Relaxed structures from a DFT study of a Si vacancy near the interface of SiO2 on Si0.75Ge0.25(001) strained to Si

They can include metastable forms and reference structures, such as a clean host or a free molecule. Learned potentials proposed many of the starting structures, and made any amorphous part.

A periodic cell (Ge20H6O69Si112, charge -1, net moment 1 μB), relaxed in r2SCAN:
207
Lattice="10.8886 0 0 0 10.8886 0 0.5327 0.1803 30.2467" pbc="T T T"
O 2.795 8.22 0.173
O 8.311 2.732 0.269
Si 1.638 7.125 0.629
Si 4.391 4.145 0.681
Si 3.918 9.34 0.662
Si 1.263 1.319 0.756
Si 7.237 1.589 0.799
Si 7.423 7.422 0.812
Si 9.127 9.15 0.803
Si 9.421 3.808 0.864
Si 2.788 5.446 1.892
Si 2.808 0.064 1.998
Si 8.306 5.56 1.997
Si 0.077 8.226 2.004
Si 5.542 8.234 2.005
Si 5.675 2.797 2.088
Si 8.278 0.013 2.162
Si 10.904 2.645 2.224
Si 4.195 1.433 3.348
Si 4.145 6.81 3.336
Si 1.462 4.116 3.375
Si 6.988 4.187 3.432
Si 9.68 6.835 3.421
Si 1.449 9.582 3.377
Si 6.84 9.576 3.451
Si 9.585 1.355 3.604
Si 2.854 2.793 4.733
Ge 5.488 0.052 4.808
Ge 0.098 5.457 4.846
Ge 5.518 5.474 4.775
Si 2.775 8.188 4.754
Si 8.283 8.211 4.766
Si 8.304 2.869 4.886
Ge 0.11 10.853 4.868
Si 4.124 9.533 6.149
Ge 1.495 1.438 6.172
Ge 6.899 1.461 6.182
Si 4.157 4.117 6.175
Ge 6.942 6.836 6.196
Si 9.618 9.506 6.233
Ge 1.373 6.903 6.311
Si 9.602 4.225 6.359
Si 5.524 8.215 7.508
Si 2.833 10.902 7.537
Si 8.278 10.929 7.517
Si 5.524 2.786 7.559
Si 10.989 2.77 7.58
Si 2.834 5.482 7.565
Si 8.301 5.672 7.824
Si 10.766 8.192 7.826
Si 7.059 9.41 8.819
Si 4.236 1.339 8.861
Si 9.643 1.369 8.918
Si 1.518 4.072 8.907
Si 6.939 4.094 8.895
Si 4.217 6.834 8.912
Si 1.477 9.54 8.879
Si 8.743 7.776 9.593
Ge 5.627 10.811 10.223
Si 2.921 2.706 10.268
Si 8.3 2.742 10.276
Ge 5.585 5.434 10.298
Ge 10.971 5.434 10.255
Si 2.855 8.202 10.255
Ge 11.014 10.86 10.3
Si 9.616 9.271 11.404
Ge 7.189 6.843 11.458
Ge 1.547 6.756 11.648
Si 4.227 9.52 11.647
Ge 1.577 1.346 11.67
Ge 6.937 1.353 11.67
Si 4.253 4.035 11.677
Si 9.687 4.032 11.684
Si 8.295 10.679 12.837
Si 10.958 8.079 12.942
Si 5.683 8.16 12.863
Si 11.08 2.681 13.027
Si 2.95 5.387 13.047
Si 8.353 5.414 13.028
Si 5.574 2.73 13.125
Si 2.912 10.862 13.1
Si 9.653 1.175 14.146
Si 4.365 6.841 14.284
Si 1.461 9.385 14.261
Si 6.935 9.47 14.343
Si 1.585 4.028 14.39
Si 7.021 4.093 14.441
Si 9.676 6.767 14.441
Si 4.219 1.383 14.531
Si 10.941 10.694 15.544
Si 8.419 2.569 15.587
Si 2.871 8.101 15.616
Ge 11.111 5.388 15.783
Ge 5.816 5.689 15.804
Si 8.302 8.178 15.759
Ge 5.637 10.866 15.834
Si 3.056 2.936 15.924
O 1.085 0.843 16.287
Si 10.088 3.568 16.898
Si 4.003 9.565 17.019
Si 9.446 9.715 17.047
Si 7.345 1.13 17.084
Si 4.242 4.572 17.051
Si 1.853 6.545 17.071
Si 0.825 1.979 17.41
O 2.337 2.587 17.422
Ge 6.971 7.15 17.472
O 3.059 5.575 17.619
O 8.413 10.88 17.612
H 3.071 10.502 17.707
H 9.586 3.909 18.242
O 5.051 3.969 18.336
O 6.851 2.006 18.378
O 1.147 7.208 18.389
O 10.015 8.939 18.385
Si 5.361 8.54 18.573
O 0.33 1.216 18.755
Si 6.362 3.385 19.069
Si 10.672 7.652 19.127
O 7.583 4.46 19.152
O 9.638 6.389 19.176
Si 8.049 6.016 19.362
O 5.94 9.841 19.427
O 4.759 7.527 19.735
Si 10.944 1.238 20.339
O 5.897 3.063 20.572
O 11.08 8.127 20.625
O 9.356 1.189 20.721
O 0.706 2.597 20.896
Si 5.652 10.401 20.923
O 4.653 0.779 21.003
O 7.791 6.327 20.959
O 0.718 10.771 20.953
O 3.297 2.994 21.201
Si 4.579 7.663 21.341
Si 4.745 2.34 21.432
O 7.052 10.897 21.539
O 1.609 4.964 21.649
Si 10.946 9.426 21.576
O 3.058 7.265 21.721
Si 8.608 0.244 21.818
Si 1.823 3.344 21.781
O 4.955 9.19 21.758
O 9.361 9.698 21.814
O 5.543 6.665 22.162
Si 7.043 6.117 22.386
Si 2.347 6.079 22.561
O 7.007 4.56 22.855
O 5.226 2.539 22.97
O 0.773 9.155 22.993
O 8.749 0.925 23.272
O 1.597 2.798 23.284
O 3.49 5.259 23.363
O 7.71 6.974 23.594
O 1.354 6.704 23.667
Si 6.219 3.507 23.812
H 2.025 3.223 24.033
Si 0.661 8.07 24.18
O 10.019 7.742 24.498
O 7.227 2.564 24.649
Si 8.104 1.206 24.719
O 5.356 4.356 24.892
Si 3.939 5.124 24.899
Si 8.573 7.23 24.942
O 7.188 10.817 25.162
O 1.354 8.646 25.504
O 2.764 4.22 25.567
O 4.07 6.58 25.573
O 9.336 1.456 25.736
O 8.701 5.83 25.763
O 7.946 8.383 25.903
O 5.429 8.854 25.976
H 2.806 10.621 26.124
Si 6.878 9.578 26.171
O 0.756 2.721 26.403
Si 4.537 7.678 26.672
Si 2.12 9.45 26.682
Si 10.151 2.256 26.875
Si 2.033 3.595 26.871
O 9.339 3.625 27.216
Si 8.955 5.207 27.24
O 3.226 8.405 27.289
O 3.107 2.645 27.61
O 5.276 4.182 27.679
O 6.92 10.214 27.667
O 1.62 4.817 27.832
O 5.395 6.862 27.788
O 1.056 9.955 27.796
O 10.173 6.047 27.93
O 5.363 1.475 28.011
O 10.336 1.205 28.099
O 7.593 5.382 28.084
Si 4.56 2.85 28.291
Si 6.01 5.473 28.365
Si 6.149 0.255 28.754
Si 0.566 5.559 28.81
Si 11.01 10.796 28.823
O 1.361 6.764 29.533
O 9.9 9.798 29.463
H 7.674 7.381 29.619
O 5.099 10.208 29.558
O 7.219 0.953 29.735
O 4.41 3.156 29.873
O 10.893 4.479 29.862
H 2.328 2.477 30.049
O 5.747 5.399 29.966
O 0.976 0.401 30.094

A periodic cell (Ge20H6O69Si112, charge -3, net moment 1 μB), relaxed in r2SCAN:
207
Lattice="10.8886 0 0 0 10.8886 0 0.5327 0.1803 30.2467" pbc="T T T"
O 2.791 8.242 0.138
O 8.307 2.751 0.242
Si 1.641 7.153 0.638
Si 4.39 4.151 0.695
Si 3.91 9.353 0.67
Si 1.284 1.357 0.773
Si 7.239 1.614 0.807
Si 7.44 7.447 0.828
Si 9.13 9.167 0.813
Si 9.41 3.817 0.878
Si 2.783 5.459 1.878
Si 2.814 0.079 2
Si 8.309 5.571 1.997
Si 0.075 8.248 2.008
Si 5.538 8.251 1.993
Si 5.676 2.812 2.096
Si 8.274 0.026 2.153
Si 10.892 2.649 2.223
Si 4.139 6.833 3.314
Si 4.194 1.45 3.355
Si 1.471 4.114 3.358
Si 6.992 4.2 3.436
Si 9.678 6.852 3.416
Si 1.459 9.597 3.375
Si 6.837 9.589 3.442
Si 9.57 1.367 3.603
Si 2.853 2.805 4.733
Si 2.79 8.204 4.732
Si 8.275 8.227 4.74
Ge 5.487 0.061 4.811
Ge 0.102 5.458 4.822
Ge 5.495 5.482 4.761
Si 8.293 2.875 4.881
Ge 0.111 10.877 4.856
Ge 1.488 1.462 6.186
Ge 6.898 1.468 6.197
Si 4.147 4.126 6.19
Ge 6.917 6.856 6.165
Si 4.121 9.544 6.158
Si 9.61 9.53 6.199
Si 9.6 4.224 6.332
Ge 1.404 6.905 6.272
Si 5.527 8.229 7.514
Si 2.823 10.909 7.543
Si 8.265 10.91 7.524
Si 5.527 2.805 7.572
Si 10.974 2.794 7.595
Si 2.818 5.486 7.58
Si 8.298 5.689 7.743
Si 10.78 8.192 7.728
Si 7.145 9.31 8.824
Si 4.226 1.355 8.872
Si 9.633 1.364 8.918
Si 6.952 4.128 8.899
Si 1.434 4.155 8.949
Si 4.218 6.839 8.914
Si 1.459 9.531 8.874
Si 9.036 7.519 9.427
Ge 10.802 5.605 10.242
Ge 5.648 10.773 10.187
Si 2.881 2.744 10.26
Si 8.308 2.757 10.278
Ge 5.606 5.465 10.324
Si 2.837 8.189 10.259
Ge 10.982 10.83 10.312
Si 9.591 9.178 11.375
Ge 7.242 6.894 11.467
Ge 6.945 1.329 11.649
Si 4.23 9.509 11.636
Ge 1.567 1.338 11.655
Si 4.258 4.032 11.667
Si 9.698 4.053 11.691
Ge 1.535 6.725 11.659
Si 8.306 10.641 12.81
Si 5.665 8.134 12.867
Si 11.067 2.669 13.018
Si 2.952 5.372 13.049
Si 8.328 5.398 13.041
Si 10.964 8.075 12.952
Si 5.576 2.711 13.107
Si 2.911 10.853 13.085
Si 9.644 1.154 14.134
Si 4.343 6.838 14.292
Si 1.46 9.38 14.266
Si 6.924 9.46 14.329
Si 1.579 4.01 14.386
Si 7.016 4.069 14.445
Si 9.671 6.753 14.435
Si 4.216 1.375 14.52
Si 10.932 10.683 15.539
Si 8.412 2.546 15.586
Si 2.856 8.092 15.634
Si 8.296 8.168 15.749
Ge 11.107 5.38 15.78
Ge 5.803 5.673 15.796
Ge 5.638 10.86 15.828
Si 3.051 2.926 15.916
O 1.072 0.821 16.31
Si 10.078 3.559 16.891
Si 4.234 4.562 17.046
Si 4.005 9.559 17.021
Si 9.438 9.699 17.039
Si 7.347 1.112 17.087
Si 1.845 6.529 17.078
Si 0.819 1.98 17.403
O 2.335 2.575 17.425
Ge 6.961 7.137 17.464
O 3.053 5.559 17.637
O 8.408 10.858 17.633
H 3.087 10.49 17.739
H 9.585 3.89 18.244
O 5.041 3.951 18.34
O 6.856 1.991 18.394
O 1.144 7.177 18.417
O 10.013 8.923 18.388
Si 5.363 8.529 18.566
O 0.334 1.235 18.77
Si 6.356 3.373 19.064
Si 10.662 7.635 19.125
O 7.57 4.452 19.177
O 9.627 6.374 19.195
Si 8.031 6.015 19.355
O 5.944 9.823 19.446
O 4.753 7.523 19.742
Si 10.931 1.235 20.341
O 5.883 3.052 20.572
O 11.063 8.116 20.632
O 9.34 1.179 20.721
O 0.68 2.583 20.944
Si 5.645 10.387 20.93
O 4.644 0.766 21.018
O 7.776 6.333 20.962
O 0.701 10.765 20.955
O 3.281 2.972 21.214
Si 4.571 7.658 21.341
Si 4.737 2.33 21.433
Si 10.933 9.417 21.573
O 7.038 10.888 21.563
O 1.603 4.954 21.652
O 3.047 7.262 21.726
Si 8.598 0.239 21.823
Si 1.813 3.335 21.799
O 4.944 9.182 21.774
O 9.35 9.693 21.828
O 5.526 6.657 22.172
Si 7.032 6.119 22.384
Si 2.336 6.075 22.56
O 7.003 4.559 22.853
O 5.217 2.538 22.972
O 0.771 9.155 22.988
O 8.747 0.931 23.271
O 1.6 2.811 23.313
O 3.476 5.259 23.368
O 7.692 6.975 23.6
O 1.332 6.697 23.659
Si 6.211 3.508 23.81
H 2.033 3.249 24.054
Si 0.651 8.07 24.174
O 10.004 7.755 24.48
O 7.221 2.567 24.645
Si 8.108 1.216 24.721
O 5.35 4.361 24.885
Si 3.937 5.136 24.904
Si 8.564 7.237 24.941
O 7.197 10.825 25.166
O 1.347 8.635 25.498
O 2.761 4.242 25.579
O 4.081 6.599 25.557
O 9.347 1.48 25.722
O 8.707 5.839 25.757
O 7.944 8.393 25.904
O 5.432 8.867 25.976
H 2.808 10.608 26.082
Si 6.88 9.591 26.185
O 0.759 2.744 26.403
Si 4.541 7.689 26.672
Si 2.116 9.454 26.668
Si 10.155 2.273 26.877
Si 2.034 3.614 26.888
O 9.335 3.639 27.203
Si 8.96 5.222 27.242
O 3.223 8.412 27.274
O 3.113 2.659 27.607
O 5.279 4.194 27.666
O 6.923 10.229 27.673
O 1.619 4.835 27.844
O 5.395 6.867 27.778
O 1.053 9.982 27.761
O 10.183 6.062 27.915
O 5.366 1.482 27.986
O 10.334 1.217 28.086
O 7.591 5.398 28.069
Si 4.57 2.858 28.29
Si 6.01 5.48 28.372
Si 6.146 0.273 28.766
Si 0.563 5.58 28.829
Si 11.034 10.823 28.824
O 1.359 6.79 29.53
O 9.936 9.829 29.469
H 7.674 7.389 29.637
O 5.09 10.226 29.551
O 7.211 0.987 29.728
O 4.436 3.159 29.865
O 10.875 4.498 29.86
O 1.05 0.455 30.035
O 5.747 5.402 29.963
H 2.347 2.553 30.102

A periodic cell (Ge20H6O69Si112, charge -4), relaxed in r2SCAN:
207
Lattice="10.8886 0 0 0 10.8886 0 0.5327 0.1803 30.2467" pbc="T T T"
O 2.801 8.203 0.137
O 8.319 2.708 0.242
Si 1.653 7.112 0.641
Si 4.396 4.113 0.689
Si 3.922 9.312 0.674
Si 1.297 1.302 0.762
Si 7.244 1.575 0.805
Si 7.459 7.391 0.796
Si 9.138 9.109 0.778
Si 9.425 3.77 0.881
Si 2.799 5.416 1.874
Si 2.82 0.035 2.006
Si 8.317 5.524 1.99
Si 0.077 8.207 1.998
Si 5.569 8.201 1.965
Si 5.679 2.776 2.091
Si 8.277 10.845 2.117
Si 10.916 2.598 2.213
Si 4.184 6.79 3.283
Si 4.201 1.414 3.358
Si 1.482 4.073 3.351
Si 6.998 4.161 3.431
Si 9.682 6.809 3.411
Si 6.837 9.549 3.44
Si 1.454 9.551 3.377
Si 9.583 1.277 3.556
Si 2.863 2.769 4.741
Si 2.847 8.17 4.679
Si 8.275 8.184 4.742
Ge 5.493 0.028 4.824
Si 8.291 2.762 4.813
Ge 0.126 5.414 4.801
Ge 5.518 5.458 4.774
Ge 0.095 10.813 4.877
Ge 1.503 1.394 6.179
Ge 6.915 1.422 6.221
Si 4.176 4.087 6.195
Si 9.643 4.055 6.219
Ge 1.522 6.84 6.188
Ge 6.93 6.842 6.199
Si 4.135 9.493 6.166
Si 9.585 9.465 6.238
Si 11.002 2.72 7.597
Si 5.546 2.788 7.595
Si 8.284 5.412 7.572
Si 2.88 5.467 7.595
Si 10.942 8.119 7.6
Si 5.51 8.201 7.571
Si 2.821 10.866 7.564
Si 8.255 10.868 7.588
Si 4.156 1.409 8.886
Si 9.617 1.355 8.947
Si 1.496 4.084 8.927
Si 1.444 9.499 8.918
Si 6.905 9.506 8.944
Si 6.882 4.147 8.986
Si 4.266 6.782 8.991
Si 9.53 6.828 8.969
Si 2.897 2.784 10.308
Si 8.279 2.764 10.298
Ge 10.945 5.41 10.279
Si 2.862 8.19 10.276
Ge 10.936 10.81 10.345
Ge 5.491 10.913 10.261
Ge 5.874 5.737 10.543
Ge 7.877 7.895 10.496
Si 4.316 4.154 11.618
Si 9.479 9.379 11.602
Ge 1.533 1.361 11.659
Ge 6.882 1.402 11.704
Si 9.589 4.1 11.747
Ge 1.498 6.788 11.669
Si 4.22 9.51 11.703
Si 5.807 8.089 12.746
Si 11.035 2.731 13.025
Si 2.959 5.438 13.031
Si 8.138 5.548 12.952
Si 10.882 8.087 12.99
Si 8.223 10.798 12.986
Si 5.53 2.806 13.139
Si 2.861 10.873 13.117
Si 9.611 1.282 14.232
Si 4.372 6.948 14.237
Si 1.406 9.397 14.286
Si 1.572 4.075 14.371
Si 7.035 4.135 14.445
Si 9.573 6.721 14.422
Si 6.826 9.473 14.36
Si 4.189 1.412 14.529
Si 2.844 8.126 15.633
Si 10.892 10.726 15.56
Si 8.366 2.631 15.693
Si 8.264 8.201 15.744
Ge 11.089 5.425 15.778
Ge 5.771 5.723 15.764
Si 3.031 2.971 15.905
Ge 5.589 10.906 15.881
O 1.065 0.824 16.342
Si 10.085 3.616 16.941
Si 4.223 4.606 17.027
Si 9.397 9.724 17.048
Si 7.311 1.136 17.14
Si 1.84 6.554 17.073
Si 3.957 9.591 17.059
Si 0.813 2.01 17.406
O 2.325 2.612 17.421
Ge 6.932 7.16 17.452
O 3.049 5.593 17.656
O 8.368 10.868 17.674
H 3.032 10.472 17.833
O 5.043 3.971 18.309
H 9.693 3.957 18.328
O 1.132 7.196 18.42
O 10.001 8.954 18.395
O 6.833 1.985 18.482
Si 5.348 8.541 18.565
O 0.339 1.269 18.787
Si 6.335 3.402 19.069
Si 10.648 7.657 19.114
O 7.562 4.468 19.179
O 9.603 6.407 19.202
Si 8.005 6.041 19.337
O 5.938 9.833 19.458
O 4.765 7.534 19.767
Si 10.908 1.256 20.345
O 5.827 3.136 20.585
O 11.055 8.13 20.629
O 9.317 1.188 20.721
Si 5.629 10.411 20.927
O 4.639 0.799 21.003
O 0.633 2.604 20.977
O 7.751 6.345 20.958
O 0.678 10.787 20.971
O 3.24 2.971 21.247
Si 4.713 2.358 21.431
Si 4.574 7.684 21.357
Si 10.913 9.428 21.565
O 7.016 10.909 21.584
O 1.585 4.973 21.661
O 3.05 7.275 21.74
Si 8.58 0.244 21.819
Si 1.775 3.351 21.818
O 4.919 9.218 21.786
O 9.328 9.696 21.822
O 5.529 6.704 22.221
Si 7.03 6.134 22.385
Si 2.336 6.086 22.561
O 6.991 4.574 22.864
O 5.206 2.544 22.974
O 0.747 9.164 22.985
O 8.747 0.924 23.275
O 1.551 2.847 23.338
O 3.473 5.256 23.364
O 7.732 6.973 23.595
O 1.341 6.709 23.67
Si 6.206 3.51 23.806
H 2.007 3.277 24.069
Si 0.663 8.085 24.175
O 10.029 7.758 24.533
O 7.216 2.563 24.64
Si 8.098 1.208 24.718
O 5.344 4.355 24.891
Si 3.93 5.126 24.898
Si 8.58 7.23 24.948
O 7.185 10.816 25.166
O 1.39 8.67 25.475
O 2.753 4.23 25.571
O 4.068 6.585 25.561
O 9.332 1.461 25.73
O 8.713 5.829 25.762
O 7.943 8.382 25.904
O 5.431 8.847 25.97
H 2.861 10.614 26.116
Si 6.876 9.577 26.18
O 0.758 2.716 26.394
Si 4.544 7.67 26.672
Si 2.147 9.459 26.67
Si 10.155 2.25 26.876
Si 2.031 3.591 26.877
O 9.344 3.621 27.2
Si 8.964 5.202 27.243
O 3.232 8.397 27.282
O 3.114 2.635 27.588
O 5.279 4.167 27.657
O 6.916 10.205 27.67
O 1.614 4.807 27.835
O 5.402 6.842 27.77
O 1.071 9.979 27.752
O 10.183 6.039 27.925
O 5.357 1.453 27.974
O 10.34 1.196 28.086
O 7.59 5.364 28.062
Si 4.567 2.832 28.279
Si 6.01 5.451 28.365
Si 6.138 0.249 28.763
Si 0.566 5.547 28.833
Si 11.031 10.791 28.818
O 9.935 9.776 29.429
O 1.37 6.753 29.53
H 7.691 7.339 29.604
O 5.085 10.203 29.552
O 7.206 0.972 29.713
O 4.43 3.131 29.852
O 10.882 4.457 29.855
O 5.748 5.369 29.954
O 1.019 0.399 30.058
H 2.353 2.468 30.055

A periodic cell (Ge20H6O69Si112, charge -4), relaxed in r2SCAN:
207
Lattice="10.8886 0 0 0 10.8886 0 0.5327 0.1803 30.2467" pbc="T T T"
O 2.847 8.223 0.143
O 8.353 2.737 0.25
Si 4.446 4.143 0.696
Si 1.696 7.138 0.651
Si 3.963 9.335 0.684
Si 1.337 1.331 0.765
Si 7.287 1.599 0.818
Si 7.511 7.425 0.82
Si 9.197 9.147 0.784
Si 9.459 3.798 0.893
Si 2.85 5.446 1.891
Si 2.859 0.059 2.011
Si 8.36 5.551 2.013
Si 0.133 8.242 2.011
Si 5.615 8.233 1.981
Si 5.726 2.804 2.111
Si 8.332 10.877 2.133
Si 0.065 2.621 2.216
Si 4.243 6.819 3.31
Si 4.246 1.429 3.368
Si 1.526 4.092 3.352
Si 9.732 6.847 3.422
Si 1.519 9.573 3.401
Si 7.047 4.191 3.457
Si 6.894 9.577 3.452
Si 9.625 1.322 3.581
Si 2.904 2.787 4.744
Si 2.935 8.21 4.717
Ge 5.546 0.053 4.837
Ge 0.175 5.441 4.807
Ge 5.583 5.498 4.811
Si 8.332 8.218 4.759
Si 8.35 2.82 4.853
Ge 0.14 10.838 4.883
Ge 1.545 1.419 6.182
Ge 6.971 1.446 6.224
Si 4.222 4.108 6.193
Ge 1.579 6.871 6.175
Ge 6.999 6.89 6.24
Si 4.231 9.52 6.229
Si 9.689 4.133 6.273
Si 9.635 9.496 6.256
Si 0.146 2.747 7.591
Si 5.583 2.8 7.59
Si 2.915 5.479 7.583
Si 0.133 8.145 7.587
Si 2.868 10.889 7.562
Si 8.292 10.899 7.603
Si 8.401 5.559 7.665
Si 5.674 8.287 7.667
Si 4.204 1.406 8.89
Si 9.682 1.359 8.94
Si 1.535 4.092 8.916
Si 6.993 4.143 8.933
Si 4.265 6.874 8.943
Si 1.466 9.557 8.91
Si 9.631 7.029 9.111
Si 7.144 9.513 9.121
Si 2.873 2.732 10.294
Si 8.306 2.733 10.296
Ge 10.999 5.429 10.26
Si 2.838 8.206 10.279
Ge 5.544 10.905 10.254
Ge 5.668 5.533 10.354
Ge 10.783 10.649 10.368
Si 8.915 8.809 10.925
Ge 1.455 1.283 11.6
Ge 7.17 7.022 11.642
Ge 6.902 1.38 11.722
Si 4.242 4.09 11.672
Si 9.654 4.067 11.699
Ge 1.485 6.805 11.697
Si 4.17 9.563 11.68
Si 8.236 10.575 12.747
Si 10.706 8.133 12.782
Si 11.005 2.646 13.005
Si 2.893 5.412 13.049
Si 5.558 8.199 12.978
Si 5.514 2.76 13.137
Si 8.304 5.437 13.074
Si 2.788 10.861 13.101
Si 9.536 1.128 14.089
Si 1.285 9.337 14.179
Si 4.241 6.871 14.345
Si 1.519 4.014 14.361
Si 9.661 6.791 14.435
Si 6.86 9.538 14.374
Si 4.139 1.383 14.517
Si 6.967 4.098 14.456
Si 10.846 10.688 15.503
Si 8.341 2.538 15.571
Si 2.717 8.122 15.626
Si 8.245 8.192 15.735
Ge 11.05 5.37 15.784
Ge 5.75 5.703 15.804
Si 2.997 2.947 15.895
Ge 5.534 10.884 15.882
O 1.021 0.799 16.273
Si 10.016 3.537 16.875
Si 4.183 4.575 17.04
Si 3.886 9.564 17.042
Si 9.375 9.72 17.032
Si 7.276 1.124 17.097
Si 1.785 6.525 17.074
Si 0.765 1.962 17.362
O 2.273 2.575 17.397
Ge 6.906 7.176 17.452
O 3.01 5.577 17.643
O 8.338 10.868 17.645
H 2.98 10.457 17.826
H 9.544 3.86 18.241
O 4.982 3.947 18.339
O 6.828 2.011 18.42
O 1.093 7.173 18.423
O 9.973 8.95 18.386
Si 5.298 8.54 18.552
O 11.201 1.225 18.752
Si 6.309 3.396 19.059
Si 10.613 7.652 19.11
O 7.513 4.486 19.171
O 9.572 6.397 19.184
Si 7.974 6.05 19.336
O 5.883 9.839 19.437
O 4.742 7.525 19.759
Si 10.912 1.237 20.317
O 5.846 3.088 20.58
O 11.021 8.123 20.624
O 9.324 1.183 20.711
O 0.659 2.586 20.93
Si 5.62 10.397 20.923
O 0.684 10.773 20.946
O 4.63 0.781 21.036
O 7.744 6.357 20.959
O 3.256 2.973 21.249
Si 4.721 2.345 21.444
Si 4.563 7.669 21.352
O 7.025 10.886 21.549
O 1.585 4.961 21.647
Si 10.918 9.425 21.561
O 3.038 7.27 21.738
Si 8.581 0.249 21.813
Si 1.779 3.34 21.797
O 4.928 9.196 21.785
O 9.341 9.708 21.848
O 5.515 6.679 22.206
Si 7.024 6.134 22.385
Si 2.326 6.076 22.555
O 7.004 4.572 22.854
O 5.218 2.546 22.982
O 0.78 9.158 22.966
O 8.726 0.954 23.258
O 1.538 2.833 23.315
O 3.466 5.256 23.362
O 7.706 6.979 23.602
O 1.323 6.694 23.658
Si 6.216 3.519 23.809
H 1.986 3.264 24.05
Si 0.663 8.082 24.158
O 10.015 7.789 24.479
Si 8.113 1.23 24.718
O 7.223 2.582 24.656
O 5.355 4.378 24.881
Si 3.94 5.144 24.893
Si 8.583 7.246 24.936
O 7.213 10.834 25.174
O 4.089 6.61 25.543
O 1.38 8.647 25.473
O 2.773 4.249 25.578
O 9.364 1.492 25.708
O 8.753 5.851 25.751
O 7.96 8.395 25.905
O 5.453 8.871 25.978
H 2.862 10.602 26.053
Si 6.901 9.595 26.189
O 0.79 2.737 26.4
Si 2.152 9.461 26.643
Si 4.561 7.688 26.665
Si 10.18 2.275 26.867
Si 2.063 3.609 26.89
O 9.37 3.647 27.191
Si 9 5.231 27.237
O 3.243 8.412 27.266
O 3.153 2.657 27.596
O 5.322 4.184 27.658
O 1.091 10.008 27.724
O 6.953 10.225 27.678
O 5.415 6.856 27.764
O 1.65 4.823 27.851
O 10.224 6.062 27.918
O 5.396 1.472 27.984
O 7.624 5.407 28.049
O 10.356 1.218 28.074
Si 4.608 2.853 28.288
Si 6.044 5.475 28.362
Si 6.178 0.27 28.775
Si 0.599 5.573 28.84
Si 11.069 10.824 28.804
O 9.982 9.811 29.431
O 1.408 6.775 29.54
H 7.752 7.365 29.626
O 5.127 10.221 29.559
O 7.243 0.994 29.728
O 4.48 3.157 29.86
O 10.903 4.491 29.861
O 1.085 0.445 30.018
O 5.793 5.395 29.952
H 2.405 2.517 30.085
